{"compound": "Sc3Co2Ga4", "space_group": "C2/m", "method": "r2SCAN meta-GGA", "Co–Ga nearest-neighbor distance [Å]": 2.34, "Sc–Co nearest-neighbor distance [Å]": 2.76, "Sc–Ga nearest-neighbor distance [Å]": 2.85}